Calculated properties

non-crystalline sp² BN, reaction B-N + HCl → B-Cl + H-N of one molecule with one B-N bond, transition state at one 1.44 Å bond chosen for its low TS energy, attacked B coordinated by 3 N, leaving N by 3 B at 106° and 112° to that bond; r2SCAN+rVV10 (remark: the glass is a bond-switching model; the highest of 2 saddles); Bader charge on the attacked B atom 2.26 e; net atomic charge of the leaving N from Bader analysis -2.15 e; Bader charge q of the Cl from the incoming molecule -0.59 e; Bader charge on the transferred H atom 0.44 e
borosilicate glass with four B to 15 Si (modelled as Si30B8O72), reaction B-O + HCl → B-Cl + H-O of one molecule with one B-O bond, at one 1.37 Å bond picked for a low product, with the attacked B bonded to 3 O, and the leaving O to 2 B at an angle of 130° to the bond, in the product; r2SCAN+rVV10 (remark: the glass is a bond-switching model); Bader charge on the attacked B atom 2.33 e; net atomic charge of the leaving O from Bader analysis -1.45 e; Bader charge q of the Cl from the incoming molecule -0.72 e; Bader charge on the transferred H atom 0.65 e